First-principles data

crystal	space group	system	method	remark	result
CH* on Si-terminated tetragonal MoSi2(112) precovered with 16.9 Si*/nm²	-	surface cell area 1.24 nm²	optB88-vdW//rev-vdW-DF2	the same calculation in rev-vdW-DF2 missed its lab check on clean surfaces; the surface itself rearranges; the layer rearranges into a lower form than its reference; the layer has a lower arrangement that the search missed	reaction energy of formation from gaseous CH4 and gaseous H2 0.86 eV; ΔE_ads relative to the clean surface (positive = weaker adsorption) 0.07 eV
amorphous Si2N2O substrate exposing 1.7 NH2, 3.4 OH and 3.4 NH sites per square nanometer	-	reaction O-H* + MoOCl4 → O-MoCl4(OH)*, 1.18 nm² supercell, gas pressure 10 Pa	transition-state theory on r2SCAN+rVV10	this method missed its lab check on sticking probabilities; a higher saddle may lie on the way; its edge-sharing tetrahedra may be unusually reactive; one patch of a glass that a learned potential made; the slab has a lower form; with estimated vibrations	log10 of the prefactor of the reaction from the adsorbed state in s⁻¹ at 250 °C 11.6; log k (base 10, k in s⁻¹) for the surface reaction from the adsorbed state at 250 °C 5.5
clean Ge(100) surface with the p(2×2) buckled-dimer reconstruction	-	one impact of a neutral 25 eV Ar atom, incident along the normal, on a line that passes 0.78 Å from Ge 3.0 Å below the top and 1.28 Å from Ge 4.4 Å below the top, slab at 0 K, depths below the host's highest atom, negative above it	r2SCAN molecular dynamics	one trajectory, not a mean	increase in potential energy at t = 204.5 fs 13.78 eV
rutile-type TiO2 with 2 substitutional B on the Ti sublattice and 1 vacancy on the O sublattice per 16-formula-unit cell	-	most stable configuration found, fully relaxed cell, P1 symmetry	HSE06 on r2SCAN+rVV10 geometries	not checked against measurements	computed band gap 3.7 eV
amorphous indium gallium zinc oxide with an atomic ratio of In:Ga:Zn = 1:3:2	-	O atom (bonded to 3 Ga; 3.05 Å from the defect) at an O vacancy (charge 0; the missing O was bonded to 2 In and 1 Ga; nearest metals Ga at 1.6 Å, In at 1.7 Å, In at 2.2 Å, Zn at 2.7 Å and Ga at 2.7 Å)	LAK on r2SCAN geometries	such values missed their lab check; a learned potential made the glass	C_Q (e²qQ/h) of ¹⁷O 4.57 MHz
bare Pt(111) surface	-	one impact of a neutral 14.3 eV Xe atom, 45° off normal, 0 K slab, initial line of flight 1.37 and 0.74 Å from two outermost-layer Pt atoms	r2SCAN molecular dynamics	one trajectory, not a mean	final E_k(remaining atoms) at t = 355 fs 2.64 eV; ΔE_pot(t_end = 355 fs) 1.71 eV; energy transferred to the surrounding solid, modelled by damping, over the full 355 fs trajectory 1.27 eV
gas-phase DEA pathway of SiH(NH2)2 with SiH(NH2)⁻ as the ionic fragment and NH2 as the neutral fragment	-	-	B2GP-PLYP-D3(BJ)//ωB97X-D3(BJ)	not checked against measurements	thermodynamic threshold energy at 0 K 2.91 eV
SiFN(CH3)2(a) → SiN(CH3)2(a) + F(a) on the (110) face of CsCl-prototype RuSi terminated by both Ru and Si	-	-	r2SCAN+rVV10//rev-vdW-DF2	not checked against measurements	reaction energy with each species adsorbed separately 0.78 eV
In-Zn-O in the amorphous phase (In:Zn at. ratio 1:3)	-	Zn atom (bonded to 4 O; 3.69 Å from the defect) at an O vacancy (charge +2; the missing O was bonded to 1 In and 3 Zn; nearest metals In at 2.1 Å, Zn at 2.3 Å, Zn at 2.7 Å, Zn at 3.1 Å and Zn at 3.2 Å)	DFT-r2SCAN	such values missed their lab check; a learned potential made the glass	zinc-67 quadrupolar coupling C_Q 24.2 MHz; EFG tensor asymmetry 0.17
InGaZnO4	P2/m	substitutional N on the O site, Ga and Zn ordered in rows, charge -1, on the O site with 2 Ga at 1.90 Å and 2 Zn at 1.99 to 2.34 Å, atom: O with 2 Ga at 1.83 to 2.35 Å and 2 Zn at 1.93 to 2.01 Å, 2.8 Å from the defect	DFT-r2SCAN	-	QTAIM atomic charge of O in the ground state -1.32 e; Δq_Bader(O) relative to the pristine bulk -0.02 e
substrate-free ZrO2 film 2 cation layers thick, cut parallel to the (001) plane of the tetragonal P42/nmc crystal	-	orientation given in the axes of a 3.6 × 3.6 × 5.2 Å cell, both faces clean	one-shot HSE06 on r2SCAN+rVV10 orbitals and geometries	this method missed its lab check; the k-mesh can miss a band edge	ionisation energy from the bulk band edge (mean of both faces) 8.20 eV
nitrided SiO2 layer on (110)-oriented Si	-	model's only Si atom bonded to three O and one Si in the Si in a stack	PBEsol on HSE06 geometries	atoms' shifts narrowly missed their lab check; one small model of the interface; the frozen core made Si's shifts 12% too large in test molecules	initial-state Si 2p binding-energy shift (relative to the mean line inside the Si) 1.12 eV
OH-terminated amorphous Ta2O5 (4.7 OH nm⁻²)	-	reaction [C4H9O3P]H* + HfCl4 → [C4H9O3P]HfCl3* + HCl at a full inhibitor layer of butylphosphonic acid (bound by BuPO3H2 + OH* → PC4H10O3* + H2O; 4.7 per nm²), less one molecule per cell,, 1.27 nm² supercell, gas pressure 10 Pa	transition-state theory on rev-vdW-DF2//r2SCAN+rVV10	not checked against measurements; a chelated product may be lower; from a constrained structure, not a true saddle; one patch of a glass that a learned potential made; the products lie above the transition state; the reference layer relaxed to a lower form; the slab has a lower form; with estimated vibrations	log10 of the net rate per site in s⁻¹ at 150 °C, ignoring competing reactions 3.1; log10 of the net rate per site in s⁻¹ at 250 °C, ignoring competing reactions 4.1; log10 of the net rate per site in s⁻¹ at 350 °C, ignoring competing reactions 4.0
missing oxygen atom in the amorphous In2O3 network	-	mean for 13 oxygen sites, each surrounded by 4 In	DFT-HSE06	a learned potential made the glass; probably too shallow; leaves out levels buried in the valence band; some of its traps are shallow in r2SCAN, and may ionise in a larger cell	E_KS − E_CBM for the filled defect level, q = 0 -0.59 eV
alpha-ThSi2-type LaSi2	I41/amd	(110)-oriented single crystal, current in the (110) plane at 90° to [1-10], completely diffuse boundary scattering at the surfaces	r2SCAN + a Boltzmann size-effect model	not checked against measurements; its bulk resistivity comes from a calculation that missed its lab check	295 K resistivity of a square nanowire, 5 nm × 5 nm cross-section 58.5 micro-ohm cm; 295 K resistivity of a square nanowire, 10 nm × 10 nm cross-section 40.5 micro-ohm cm; 295 K resistivity of a square nanowire, 20 nm × 20 nm cross-section 31.7 micro-ohm cm
amorphous indium gallium zinc oxide with an atomic ratio of In:Ga:Zn = 3:1:2	-	O atom (bonded to 3 In and 1 Zn; 3.72 Å from the defect) at interstitial H (charge -1; as a hydroxyl; nearest metals Ga at 2.4 Å, In at 2.6 Å, In at 2.7 Å, Zn at 3.3 Å and In at 3.6 Å)	LAK on r2SCAN geometries	such values missed their lab check; a learned potential made the glass; it may ionize in a larger cell; metals trap two of the electrons, and in HSE06 such forms are almost never as stable as charge +1	C_Q (e²qQ/h) of ¹⁷O 3.83 MHz
monoclinic Hf0.5Zr0.5O2, space group P21/c, with Y on 12.5% and Ta on 12.5% of cation sites	-	0 GPa, Hf12Zr12Y4Ta4O64 quasirandom supercell, single configuration	r2SCAN+rVV10	-	β angle 99.0 degrees; unit-cell volume per cation site 34.86 Å3
electron-induced heterolytic cleavage MnOCl2 → MnCl2⁺ + O⁻ in the gas phase	-	-	CCSD(T)//ωB97X-D3(BJ)	not checked against measurements; some of this molecule's thresholds have a large triples correction; spin-contaminated	thermodynamic threshold energy at 0 K 11.86 eV
an isolated pair of neutral Mn and Cu atoms	-	lowest electronic state found	scalar-relativistic r2SCAN	-	energy of the second-lowest electron configuration found relative to the lowest at r = 0.9 Å 0.61 eV; energy of the second-lowest electron configuration found relative to the lowest at r = 1 Å 0.58 eV; energy of the second-lowest electron configuration found relative to the lowest at r = 1.1 Å 0.21 eV; energy of the second-lowest electron configuration found relative to the lowest at r = 1.2 Å 0.36 eV; energy of the second-lowest electron configuration found relative to the lowest at r = 1.3 Å 0.34 eV; energy of the second-lowest electron configuration found relative to the lowest at r = 1.4 Å 0.39 eV
CF3* dissociation to CF2* + F* at the (0001) surface of ruthenium	-	-	RPBE//rev-vdW-DF2	-	activation barrier relative to the adsorbed reactant 0.14 eV
gas-phase reaction GeCl3(OtBu) → GeCl3 + OtBu	-	-	a collision-limit estimate on PBE0-D3(BJ)	not checked against measurements	log10 of the upper-bound first-order rate constant (s⁻¹) in the high-pressure limit at 200 °C -17.7; log10 of the upper-bound first-order rate constant (s⁻¹) in the high-pressure limit at 300 °C -11.1; log10 of the upper-bound first-order rate constant (s⁻¹) in the high-pressure limit at 400 °C -6.5
Fe(C4H6)(CO)⁺ → Fe(C4H6)⁺ + CO (gas phase)	-	ligand: butadiene	ωB97M-V//ωB97X-D3(BJ)	not checked against measurements; far from the other functionals	reaction energy for dissociation at 0 K 1.35 eV
reaction TaCp2* → Ta(cyclo[CCHCHCHCH])(Cp)* + H* on Si-terminated TaSi2(10-12)	-	-	rev-vdW-DF2	this method puts whole depositions too far uphill	reaction energy with each species adsorbed separately -0.97 eV
gas-phase reaction Al(nBu)Cl2 → AlHCl2 + C4H8	-	C4H8: 1-butene	r2SCAN-D4//PBE0-D3(BJ)	not checked against measurements	ΔH(298 K) of reaction 132.3 kJ/mol